Simulation summary

Q: What does DFT (PBE) give for a neutral V_Al center (site 2 of 3) in ordered Ga0.5Al0.5As (#1) (24-atom host supercell, chemical potentials taken from the elemental phases)?
A: The E_f is 3.57 eV.

Task: estimate the DFT (PBE) result for KRbCrF6 (#216).
Answer: magnetic moment per atom 0.22 Bohr magnetons per atom

Q: What does DFT (PBEsol) give for a (11-20)-oriented InGaSbBi surface (#160) (4.5 Å slab)?
A: The ionization potential (IP) is 4.65 eV.

Q: What does DFT (PBE) give for a (11-20)-oriented ordered ZnS0.6Se0.4 surface (#160) (3.9 Å slab)?
A: The electron affinity (EA) is 3.26 eV.